DFT results

| formula | theory | density ρ [g cm⁻³] | formation energy ΔEcp relative to the most competing phases [meV per atom] |
|---|---|---|---|
| cubic perovskite F₃RbV | r2SCAN+U+rVV10 | 4.44 | -29 |